When SrBaK$_{2}$I$_{6}$ (C2/m) is calculated with HSE (remark: doubtful: it includes the strain energy of another functional's geometry), the formation energy referenced to the Cmcm phases of KSrI$_{3}$ and KBaI$_{3}$ is 0.236 meV per atom.